Simulation summary

Compound, Case, Method, Remark, log10 k_uni (s⁻¹) in the high-pressure limit at 200 °C, log10 k_uni (s⁻¹) in the high-pressure limit at 300 °C, log10 k_uni (s⁻¹) in the high-pressure limit at 400 °C
gas-phase reaction SiF3(OMe) → SiHF3 + HCHO, -, transition-state theory on r2SCAN-D4//PBE0-D3(BJ), not checked against measurements, -22.9, -16.7, -12.3
gas-phase reaction Mg(OMe)2 → MgH(OMe) + HCHO, -, transition-state theory on ωB97M-V//PBE0-D3(BJ), not checked against measurements; the saddle lies below the separated products, -3.6, -0.4, 1.9
the gas-phase reaction Si(NEt2)(OMe)3 → SiH(OMe)3 + EtN=CHMe, -, transition-state theory on ωB97M(2)//PBE0-D3(BJ), not checked against measurements, -21.5, -15.5, -11.2
gas-phase reaction SeEt2 → SeHEt + C2H4, -, transition-state theory on ωB97M(2)//PBE0-D3(BJ), not checked against measurements, -15.7, -10.5, -6.8
gas-phase reaction GeMe3(NEtMe) → GeHMe3 + MeN=CHMe, -, transition-state theory on ωB97M(2)//PBE0-D3(BJ), not checked against measurements, -21.9, -15.7, -11.3
gas-phase reaction ZnH(OSiMe3) → Zn + SiMe3(OH), -, transition-state theory on r2SCAN-D4//PBE0-D3(BJ), not checked against measurements, -16.2, -11.0, -7.3
gas-phase reaction BH2(NEt2) → BH2(NHEt) + C2H4, -, transition-state theory on r2SCAN-D4//PBE0-D3(BJ), not checked against measurements, -23.3, -16.7, -12.0
gas-phase reaction Al(nPr)Cl2 → AlHCl2 + propene, -, transition-state theory on ωB97M-V//PBE0-D3(BJ), not checked against measurements, -2.9, -0.1, 1.8
gas-phase reaction BiH2(NHMe) → BiH3 + HN=CH2, -, transition-state theory on ωB97M-V//PBE0-D3(BJ), not checked against measurements, -18.6, -13.0, -9.1
gas-phase reaction In(nBu)Cl2 → InHCl2 + C4H8, C4H8: 1-butene, transition-state theory on ωB97M(2)//PBE0-D3(BJ), not checked against measurements, -8.3, -4.6, -2.0
gas-phase reaction P(iBu)3 → PH(iBu)2 + Me2C=CH2, -, transition-state theory on r2SCAN-D4//PBE0-D3(BJ), not checked against measurements, -17.7, -12.2, -8.3
gas-phase reaction BH2(NEtMe) → BH + HNEtMe, -, transition-state theory on r2SCAN-D4//PBE0-D3(BJ), not checked against measurements; the saddle lies below the separated products; the program warned about an electronic state, -40.4, -30.2, -23.1
gas-phase reaction SnMe3(NHEt) → SnHMe3 + HN=CHMe, -, transition-state theory on CCSD(T)//PBE0-D3(BJ), not checked against measurements, -14.7, -9.8, -6.4
the gas-phase reaction SiH3(NSi2H6) → SiH2 + disilazane, NSi2H6: disilylamido, transition-state theory on CCSD(T)//PBE0-D3(BJ), not checked against measurements, -19.6, -13.8, -9.6
gas-phase reaction SnCl3(NEt2) → SnCl3(NHEt) + C2H4, -, transition-state theory on CCSD(T)//PBE0-D3(BJ), not checked against measurements, -16.9, -11.6, -7.8
gas-phase reaction BeEt2 → BeHEt + C2H4, -, transition-state theory on ωB97M(2)//PBE0-D3(BJ), not checked against measurements, -3.3, -0.5, 1.5
gas-phase reaction Y(OtBu)3 → Y(OH)(OtBu)2 + Me2C=CH2, -, transition-state theory on ωB97M(2)//PBE0-D3(BJ), not checked against measurements, -17.8, -12.4, -8.6
gas-phase reaction SiHMe(OEt)2 → SiHMe(OH)(OEt) + C2H4, -, transition-state theory on CCSD(T)//PBE0-D3(BJ), not checked against measurements, -16.3, -11.1, -7.4
gas-phase reaction AsH2(NHtBu) → AsH2(NH2) + Me2C=CH2, -, transition-state theory on PBE0-D3(BJ), not checked against measurements, -16.2, -11.0, -7.3
gas-phase reaction GeH3(NEt2) → GeH3(NHEt) + C2H4, -, transition-state theory on r2SCAN-D4//PBE0-D3(BJ), not checked against measurements, -15.1, -10.1, -6.6
gas-phase reaction ZnMe(OiPr) → ZnHMe + Me2CO, -, transition-state theory on r2SCAN-D4//PBE0-D3(BJ), not checked against measurements, -0.5, 1.9, 3.6
the gas-phase reaction TaF4(OEt) → TaHF4 + MeCHO, -, transition-state theory on ωB97M-V//PBE0-D3(BJ), not checked against measurements; the saddle lies below the separated products, -7.5, -3.9, -1.3
the gas-phase reaction Sn(OiPr)4 → Sn(OH)(OiPr)3 + propene, -, transition-state theory on r2SCAN-D4//PBE0-D3(BJ), not checked against measurements, -10.5, -6.1, -3.0
gas-phase reaction SnH3(nPr) → SnH2 + C3H8, -, transition-state theory on ωB97M-V//PBE0-D3(BJ), not checked against measurements, -12.4, -7.8, -4.6